cubic ordered PbTe₀.₇₅Se₀.₂₅ (P4̄3m, #215)
functional: PET-OMat-S+D3(BJ) (machine-learned potential)
ΔEf: -0.16 eV/atom

Hf2TiNbSi4 (Pmmm)
functional: DFT-PBE
ΔEf: -0.43 eV/atom

monoclinic PtCo₇Ge₇Si (Cm, #8)
functional: DFT-PBE
remark: doubtful: it includes the strain energy of another functional's geometry
ΔEf: -0.17 eV/atom

cubic aluminum monophosphide
functional: DFT (r2SCAN)
ΔEf: -0.75 eV/atom
observed: formation enthalpy -39.8 kcal/mol, or -0.863 eV/atom (298 K)

RbLaSn2O6 (I-42m)
functional: SevenNet-l3i5 (machine-learned potential)
ΔEf: -2.04 eV/atom

LaNiZn (P-62m)
functional: DFT-PBEsol
remark: doubtful: it includes the strain energy of another functional's geometry
ΔEf: -0.34 eV/atom

ScAlO3 (Pm-3m)
functional: DFT-PBEsol
ΔEf: -2.95 eV/atom

triclinic Bi₃CoO₆ (P1, #1)
functional: PBE+U
ΔEf: -1.46 eV/atom

trigonal HfTa₂NbN₄ (P3m1, #156), P3m1 order with 10% unlike pairs
functional: DFT-PBEsol
ΔEf: -1.45 eV/atom

tetragonal strontium aluminum niobate (P4/mmm, #123)
functional: DFT-PBE
ΔEf: -2.97 eV/atom

orthorhombic BaSnZr₂O₆ (Pmm2, #25)
functional: SevenNet-0 (machine-learned potential)
ΔEf: -2.85 eV/atom

hexagonal WSO₆ (P6/mmm, #191)
functional: DFT (LDA)
ΔEf: -1.41 eV/atom

orthorhombic WVO₄ (Cmmm, #65)
functional: DFT-PBEsol
ΔEf: -2.25 eV/atom

hexagonal ScCd₂InO₅ (P6₃/mmc, #194)
functional: DFT-PBEsol
ΔEf: -1.83 eV/atom

TiNbO4 (I41/a)
functional: LAK
remark: doubtful: it includes the strain energy of another functional's geometry
ΔEf: -2.93 eV/atom

hexagonal ordered YIn₀.₅Ga₀.₅O₃ (P6̄m2, #187)
functional: MS2
remark: doubtful: it includes the strain energy of another functional's geometry
ΔEf: -2.71 eV/atom

CoPtNiSi6 (P3m1)
functional: revTPSS
remark: doubtful: it includes the strain energy of another functional's geometry
ΔEf: -0.47 eV/atom

hexagonal ordered Ta₀.₅Nb₀.₅C (P6̄m2, #187)
functional: PET-OMAD-S (machine-learned potential)
ΔEf: -0.59 eV/atom

trigonal trigermanium tetranitride (P31c, #159)
functional: DFT (LDA)
remark: doubtful: it includes the strain energy of another functional's geometry
ΔEf: -0.33 eV/atom
observed: Ge3N4 (phase not stated): formation enthalpy -65.3 kJ/mol (298 K)

hexagonal TaWN₂ (P6̄m2, #187)
functional: PET-OMat-S (machine-learned potential)
ΔEf: -0.69 eV/atom

La3TiAl2O9 (P4/mmm)
functional: DFT-PBEsol
ΔEf: -3.39 eV/atom

trigonal In₅YN₆ (P31m, #157)
functional: DFT (LDA)
remark: doubtful: it includes the strain energy of another functional's geometry
ΔEf: -0.46 eV/atom

trigonal NbMoS₃Se (P3m1, #156)
functional: r²SCAN+rVV10
remark: doubtful: it includes the strain energy of another functional's geometry
ΔEf: -1.06 eV/atom

hexagonal ordered Ba₁.₅Sr₁.₅MnN₃ (P6̄, #174)
functional: revPBE
remark: doubtful: it includes the strain energy of another functional's geometry
ΔEf: -0.83 eV/atom

La3InC (Pm-3m)
functional: PET-MAD-S 1.6 (machine-learned potential)
ΔEf: -0.50 eV/atom

cubic MoCu₂Al (F4̄3m, #216)
functional: DFT-PBE
ΔEf: 0.17 eV/atom

rhombohedral SrPtZnGa (R3m, #160)
functional: DFT (r2SCAN)
remark: doubtful: it includes the strain energy of another functional's geometry
ΔEf: -0.70 eV/atom

perovskite potassium trifluoromagnesate
functional: DFT (r2SCAN)
remark: doubtful: it includes the strain energy of another functional's geometry
ΔEf: -3.61 eV/atom

trigonal Ag₃Bi₂AsSe₆ (P3̄m1, #164)
functional: DFT-PBE
ΔEf: -0.19 eV/atom

GdNi4As12 (Im-3)
functional: PBE+U
ΔEf: -0.27 eV/atom

cubic Zr₃Sc (Pm3̄m, #221)
functional: DFT-PBE
ΔEf: 0.03 eV/atom

monoclinic BiSbSeTe₂ (C2/m, #12), C2/m order with 56% unlike pairs
functional: r²SCAN+rVV10
remark: doubtful: it includes the strain energy of another functional's geometry
ΔEf: -0.26 eV/atom